Simulation summary

DFT-PBE gives monoclinic Ni3Au3Sn2 (space group Pm, monoclinic) ((001) plane strained biaxially by +1%, remaining dimensions unchanged) (remark: doubtful: the average over energy may be far from the value at the Fermi level itself, and can even change the other way) a DOS within ~0.2 eV of EF of 0.600 states/eV per atom. DFT-PBEsol gives tetragonal YC2 a DOS within ~0.2 eV of EF of 0.255 states/eV per atom and a mean magnitude of the group velocity on the Fermi surface of 9.470 10⁵ m/s. DFT-r2SCAN predicts that a sheet of HfTiSe2Te2 (-1% biaxial strain in its plane) has a DOS within ~0.2 eV of EF of 0.260 states/eV per atom. DFT (LDA) predicts that ZrHfTa2Si2 (space group Amm2) (at 6 GPa) has a DOS within ~0.2 eV of EF of 0.741 states/eV per atom. DFT-r2SCAN gives PbPd3S4 (space group Pmmm) a DOS within ~0.2 eV of EF of 0.302 states/eV per atom. DFT-PBE gives cubic Ti3WC4 (space group Pm-3m, cubic) (with the lattice vectors of V3WC4) a DOS within ~0.2 eV of EF of 0.310 states/eV per atom. DFT (LDA) gives ZrCl3 (space group P63/mcm) (-3.6% biaxial strain in the (10-10) plane) (remark: doubtful: the average over energy may be far from the value at the Fermi level itself, and can even change the other way) a DOS within ~0.2 eV of EF of 0.334 states/eV per atom. DFT (LDA) predicts that orthorhombic MnFe2Pt (space group Pmm2, orthorhombic) (under uniaxial strain of -1.5% in the [010] direction) has a DOS within ~0.2 eV of EF of 0.974 states/eV per atom, a DOS spin polarization near EF of -7.75 % and a maximum spin magnetic moment on a single atom of 3.173 μ_B. DFT (LDA) gives fluorite-type CoSi2 (space group Fm-3m) (-3% biaxial strain in the (001) plane) a DOS within ~0.2 eV of EF of 0.346 states/eV per atom and a mean magnitude of the group velocity on the Fermi surface of 7.248 10⁵ m/s. DFT (LDA) gives monoclinic HfZrSe2Te2 (space group Pm, monoclinic) (under uniaxial strain of +1% in the [010] direction) a DOS within ~0.2 eV of EF of 0.200 states/eV per atom. DFT-PBEsol predicts that VHfSi2 (space group Pmmm) (on the lattice of VTiSi2) has a DOS within ~0.2 eV of EF of 0.620 states/eV per atom and a mean magnitude of the group velocity on the Fermi surface of 4.236 10⁵ m/s. DFT-PBEsol gives orthorhombic PtSi (space group Pnma) (+1% biaxial strain in the (100) plane) a DOS within ~0.2 eV of EF of 0.229 states/eV per atom, an E_strain of 2.651 meV atom⁻¹ and a mean biaxial stress (tension positive) of 3.000 GPa. r2SCAN+rVV10 predicts that Pd4Sn2Si3 (space group Amm2) has a DOS within ~0.2 eV of EF of 0.388 states/eV per atom. rev-vdW-DF2 gives cubic AgCu2Al (space group F-43m, cubic) (with the lattice vectors of AgCu2Sn) a DOS within ~0.2 eV of EF of 0.303 states/eV per atom and a mean magnitude of the group velocity on the Fermi surface of 11.88 10⁵ m/s. revPBE predicts that hexagonal RuAg (space group P-6m2, hexagonal) has a DOS within ~0.2 eV of EF of 1.099 states/eV per atom, a DOS spin polarization near EF of 4.59 % and a maximum spin magnetic moment on a single atom of 1.078 μ_B. DFT-PBEsol predicts that rhombohedral RuCo2TiSi4 (space group R-3m, rhombohedral) has a DOS within ~0.2 eV of EF of 0.470 states/eV per atom. TPSS predicts that rhombohedral AlCu (space group R-3m, rhombohedral) (under uniaxial strain of +1.5% in the [0001] direction) has a DOS within ~0.2 eV of EF of 0.323 states/eV per atom and a mean magnitude of the group velocity on the Fermi surface of 9.359 10⁵ m/s. DFT-PBE predicts that hexagonal TaNbN2 (space group P-6m2, hexagonal) (with the lattice vectors of TaVN2) has a DOS within ~0.2 eV of EF of 0.090 states/eV per atom. r2SCAN+rVV10 predicts that cubic Hf4CN3 (space group Pm-3m, cubic) (-1% (001) biaxial strain) has a DOS within ~0.2 eV of EF of 0.253 states/eV per atom. DFT (LDA) gives trigonal Hf2NbMoN4 (space group P3m1, trigonal) a DOS within ~0.2 eV of EF of 0.433 states/eV per atom. DFT-r2SCAN predicts that tetragonal Lu2AsN2 (space group I4/mmm, tetragonal) (2 GPa) (remark: doubtful) has a DOS within ~0.2 eV of EF of 0.391 states/eV per atom. DFT-PBE predicts that orthorhombic TiSi (space group Cmmm, orthorhombic) (+0.8% (010) biaxial strain) has a DOS within ~0.2 eV of EF of 0.548 states/eV per atom, an E_strain of 0.825 meV atom⁻¹ and a mean biaxial stress (tension positive) of 1.419 GPa. DFT-PBE gives hexagonal IrCu (space group P-6m2, hexagonal) (under uniaxial strain of -2.25% in the [1-100] direction) a DOS within ~0.2 eV of EF of 1.163 states/eV per atom and a mean magnitude of the group velocity on the Fermi surface of 3.116 10⁵ m/s. DFT-PBE predicts that hexagonal TaGe (space group P6_3/mmc, hexagonal) has a DOS within ~0.2 eV of EF of 0.837 states/eV per atom and a mean magnitude of the group velocity on the Fermi surface of 3.915 10⁵ m/s.